{"formula": "monoclinic Ca2Au3Zn2", "sg": "C2/m, monoclinic", "xc": "DFT-r2SCAN", "field gradient Vzz (Ca) [×10²¹ V/m²]": 1.27, "field gradient's asymmetry (Ca)": 0.90, "quadrupole coupling size (Ca) [MHz]": 1.25, "highest NQR line (Ca) [MHz]": 0.245, "field gradient Vzz (Zn) [×10²¹ V/m²]": -2.46, "field gradient's asymmetry (Zn)": 0.05}
{"formula": "hexagonal NaLiBrCl", "sg": "P63mc, hexagonal", "xc": "r2SCAN+rVV10", "field gradient Vzz (Cl) [×10²¹ V/m²]": 2.35, "field gradient's asymmetry (Cl)": 0.00, "quadrupole coupling size (Cl) [MHz]": 4.65, "highest NQR line (Cl) [MHz]": 2.32}
{"formula": "monoclinic Ag3ScF7", "sg": "Cm, monoclinic", "xc": "DFT-r2SCAN", "field gradient Vzz (Sc) [×10²¹ V/m²]": 1.25, "field gradient's asymmetry (Sc)": 0.60, "quadrupole coupling size (Sc) [MHz]": 6.62, "highest NQR line (Sc) [MHz]": 1.37}
{"formula": "trigonal Y3Ga5HfO14", "sg": "P321, trigonal", "xc": "DFT-r2SCAN", "field gradient Vzz (Y) [×10²¹ V/m²]": 6.83, "field gradient's asymmetry (Y)": 0.92, "field gradient Vzz (Hf) [×10²¹ V/m²]": -17.2, "field gradient's asymmetry (Hf)": 0.00, "quadrupole coupling size (Hf) [MHz]": 1401, "highest NQR line (Hf) [MHz]": 300}
{"formula": "monoclinic AgGa(SO4)2", "sg": "C2/m, monoclinic", "xc": "DFT-r2SCAN", "field gradient Vzz (S) [×10²¹ V/m²]": -3.18, "field gradient's asymmetry (S)": 0.22, "quadrupole coupling size (S) [MHz]": 5.34, "highest NQR line (S) [MHz]": 2.69}
{"formula": "monoclinic La4RuIr", "sg": "C2/c, monoclinic", "xc": "DFT-r2SCAN", "field gradient Vzz (Ru) [×10²¹ V/m²]": 5.45, "field gradient's asymmetry (Ru)": 0.01, "quadrupole coupling size (Ru) [MHz]": 60.6, "highest NQR line (Ru) [MHz]": 18.2}
{"formula": "MoPt9Zn2", "sg": "P4/mmm", "xc": "DFT-r2SCAN", "field gradient Vzz (Mo) [×10²¹ V/m²]": 1.22, "field gradient's asymmetry (Mo)": 0.00, "quadrupole coupling size (Mo) [MHz]": 0.646, "highest NQR line (Mo) [MHz]": 0.194, "field gradient Vzz (Zn) [×10²¹ V/m²]": 0.44, "field gradient's asymmetry (Zn)": 0.00}
{"formula": "cubic Sr4MnTi3O12", "sg": "Im-3m, cubic", "xc": "r2SCAN+U", "field gradient Vzz (Sr) [×10²¹ V/m²]": -0.74, "field gradient's asymmetry (Sr)": 0.00, "quadrupole coupling size (Sr) [MHz]": 5.47, "highest NQR line (Sr) [MHz]": 0.911, "field gradient Vzz (Mn) [×10²¹ V/m²]": 0.007, "field gradient's asymmetry (Mn)": 0.08}
{"formula": "monoclinic Ba6RhAs2Cl3", "sg": "C2/m, monoclinic", "xc": "r2SCAN+rVV10", "field gradient Vzz (Rh) [×10²¹ V/m²]": 0.53, "field gradient's asymmetry (Rh)": 0.58, "field gradient Vzz (As) [×10²¹ V/m²]": 4.05, "field gradient's asymmetry (As)": 0.01, "quadrupole coupling size (As) [MHz]": 30.5, "highest NQR line (As) [MHz]": 15.2}
{"formula": "monoclinic Ag3SF", "sg": "C2/m, monoclinic", "xc": "DFT-r2SCAN", "field gradient Vzz (S) [×10²¹ V/m²]": 1.16, "field gradient's asymmetry (S)": 0.39, "quadrupole coupling size (S) [MHz]": 1.94, "highest NQR line (S) [MHz]": 0.996, "field gradient Vzz (F) [×10²¹ V/m²]": 6.15, "field gradient's asymmetry (F)": 0.53}
{"formula": "monoclinic IrBrCl3", "sg": "Cc, monoclinic", "xc": "r2SCAN+rVV10", "field gradient Vzz (Br) [×10²¹ V/m²]": 43.2, "field gradient's asymmetry (Br)": 0.39, "quadrupole coupling size (Br) [MHz]": 323, "highest NQR line (Br) [MHz]": 165}
{"formula": "orthorhombic Ca3GaP", "sg": "Pnma, orthorhombic", "xc": "r2SCAN+rVV10", "field gradient Vzz (Ga) [×10²¹ V/m²]": 7.35, "field gradient's asymmetry (Ga)": 0.99, "quadrupole coupling size (Ga) [MHz]": 30.4, "highest NQR line (Ga) [MHz]": 17.5, "field gradient Vzz (P) [×10²¹ V/m²]": -1.17, "field gradient's asymmetry (P)": 0.91}
{"formula": "monoclinic Ta12O29(AsO4)", "sg": "C2, monoclinic", "xc": "DFT-r2SCAN", "field gradient Vzz (As) [×10²¹ V/m²]": 5.05, "field gradient's asymmetry (As)": 0.21, "quadrupole coupling size (As) [MHz]": 38.0, "highest NQR line (As) [MHz]": 19.1}
{"formula": "monoclinic Mg2Nb2O7", "sg": "C2/m, monoclinic", "xc": "DFT-r2SCAN", "field gradient Vzz (Mg) [×10²¹ V/m²]": 1.58, "field gradient's asymmetry (Mg)": 0.44, "quadrupole coupling size (Mg) [MHz]": 7.59, "highest NQR line (Mg) [MHz]": 2.20, "field gradient Vzz (Nb) [×10²¹ V/m²]": 3.49, "field gradient's asymmetry (Nb)": 0.98}
{"formula": "tetragonal SrNiPtGe2", "sg": "I-4m2, tetragonal", "xc": "DFT-r2SCAN", "field gradient Vzz (Sr) [×10²¹ V/m²]": -2.62, "field gradient's asymmetry (Sr)": 0.00, "quadrupole coupling size (Sr) [MHz]": 19.3, "highest NQR line (Sr) [MHz]": 3.22, "field gradient Vzz (Ni) [×10²¹ V/m²]": 0.77, "field gradient's asymmetry (Ni)": 0.00}
{"formula": "AgGeNbO5", "sg": "C2/c", "xc": "DFT-r2SCAN", "field gradient Vzz (Nb) [×10²¹ V/m²]": -8.00, "field gradient's asymmetry (Nb)": 0.82, "quadrupole coupling size (Nb) [MHz]": 61.9, "highest NQR line (Nb) [MHz]": 9.73}
{"formula": "cubic Ti7WN8", "sg": "Fm-3m, cubic", "xc": "DFT-r2SCAN", "field gradient Vzz (W) [×10²¹ V/m²]": 0.00}
{"formula": "La4Rh2Ag", "sg": "Cc", "xc": "DFT-r2SCAN", "field gradient Vzz (Ag) [×10²¹ V/m²]": 9.69, "field gradient's asymmetry (Ag)": 0.52}
{"formula": "tetragonal ScCoGa5", "sg": "P4/mmm, tetragonal", "xc": "DFT-r2SCAN", "field gradient Vzz (Sc) [×10²¹ V/m²]": -0.65, "field gradient's asymmetry (Sc)": 0.00, "quadrupole coupling size (Sc) [MHz]": 3.44, "highest NQR line (Sc) [MHz]": 0.737}
{"formula": "rhombohedral Y8PtAs3Te4", "sg": "R-3m, rhombohedral", "xc": "r2SCAN+rVV10", "field gradient Vzz (As) [×10²¹ V/m²]": -1.18, "field gradient's asymmetry (As)": 0.35, "quadrupole coupling size (As) [MHz]": 8.87, "highest NQR line (As) [MHz]": 4.52}
{"formula": "monoclinic Cu(HSeO3)2·2H2O", "sg": "P21/c, monoclinic", "xc": "r2SCAN+U+rVV10", "field gradient Vzz (Cu) [×10²¹ V/m²]": -17.7, "field gradient's asymmetry (Cu)": 0.12, "quadrupole coupling size (Cu) [MHz]": 94.2, "highest NQR line (Cu) [MHz]": 47.2, "field gradient Vzz (Se) [×10²¹ V/m²]": -35.9, "field gradient's asymmetry (Se)": 0.30}
{"formula": "tetragonal BaMgPdSn2", "sg": "I-4m2, tetragonal", "xc": "DFT-r2SCAN", "field gradient Vzz (Sn) [×10²¹ V/m²]": -12.7, "field gradient's asymmetry (Sn)": 0.74}
{"formula": "tetragonal Fe2CoRh", "sg": "P4/mmm, tetragonal", "xc": "DFT-r2SCAN", "field gradient Vzz (Rh) [×10²¹ V/m²]": 0.23, "field gradient's asymmetry (Rh)": 0.00}
{"formula": "RbInUCl6", "sg": "P-31c", "xc": "r2SCAN+U", "field gradient Vzz (Rb) [×10²¹ V/m²]": 1.55, "field gradient's asymmetry (Rb)": 0.00, "quadrupole coupling size (Rb) [MHz]": 5.01, "highest NQR line (Rb) [MHz]": 2.50, "field gradient Vzz (In) [×10²¹ V/m²]": 1.91, "field gradient's asymmetry (In)": 0.00}